First-principles data

With r2SCAN, we obtain for tetragonal yttrium iridium platinum silicide Y$_{2}$IrPt$_{3}$Si$_{4}$ (space group P$\bar{4}$m2) a colour CIELAB (L*) of 72, a colour CIELAB (a*) of 5, a colour CIELAB (b*) of 0.00 and a colour CIELAB (C*) of 5.
With r2SCAN shifted to the HSE06 gap, we obtain for monoclinic lithium silver plutonium selenide LiAgPu$_{2}$Se$_{4}$ (space group P2/m) a refractive index at 589 nm (nearly perpendicular to the bc plane) of 2.73, a refractive index at 589 nm (along b) of 3.31 and a refractive index at 589 nm (at 3° from c) of 3.36.
Calculations on cubic La$_{4}$NiGa$_{12}$ intermetallic (space group Im$\bar{3}$m) with r2SCAN yield an interband ε2 (3 eV) of 11 and an interband ε2 (5 eV) of 8.3.
With r2SCAN, we obtain for trigonal calcium silver aluminum fluoride CaAgAlF$_{6}$ (space group P$\bar{3}$1c) a field gradient Vzz (Ag) of 4.82 ×10²¹ V/m², a field gradient's asymmetry (Ag) of 0.00, a field gradient Vzz (Ca) of 1.84 ×10²¹ V/m², a field gradient's asymmetry (Ca) of 0.00, a quadrupole coupling size (Ca) of 1.81 MHz and a highest NQR line (Ca) of 0.389 MHz.
With r2SCAN, we obtain for orthorhombic barium tantalum nitride BaTaN$_{2}$ (space group Cmce) an electron mass (along c) of 0.49 m_e, an electron mass (along a) of 0.68 m_e and an electron mass (along b) of 14 m_e.
Calculations on monoclinic LaY$_{2}$Ni$_{4}$In$_{2}$ intermetallic (space group C2/m) with r2SCAN yield an absorption of a small sphere in water (400 to 700 nm) of 19 μm²/μm³ and an absorption of a small sphere in water (700 to 1350 nm) of 6.2 μm²/μm³.
With r2SCAN, we obtain for orthorhombic Pt$_{2}$TlSn intermetallic (space group Pmmn) a resistivity times mean free path along worst axis of 20.2 ×10⁻¹⁶ Ω m².
Calculations on orthorhombic barium aluminum telluride BaAl$_{2}$Te$_{4}$ (space group Cccm) with r2SCAN yield a r2SCAN gap without the coupling of 2.00 eV.
With r2SCAN, we obtain for V2RhC (space group R3m) a bulk modulus of 256 GPa.
With r2SCAN+rVV10 shifted to the HSE06 gap, we obtain for Nb3SeBr3Cl4 (space group P3m1) a calculated onset above band gap of 0.00 eV, an onset of direct absorption at 10 per μm of 1.82 eV, a direct absorption at 589 nm of 6.7 per μm and an efficiency of an ideal solar cell 0.5 μm thick by direct absorption of 26.0 %.
With r2SCAN+rVV10, we obtain for Tl3Bi2NpSe6 (space group C2/m) a field gradient Vzz (Bi) of -5.29 ×10²¹ V/m², a field gradient's asymmetry (Bi) of 0.19, a quadrupole coupling size (Bi) of 53.9 MHz and a highest NQR line (Bi) of 8.96 MHz.
With HSE06, we obtain for triclinic C$_{9}$H$_{13}$ClNO$_{2}$P (space group P$\bar{1}$) a calculated least direct gap of 5.23 eV and a calculated band gap with spin-orbit coupling of 5.22 eV.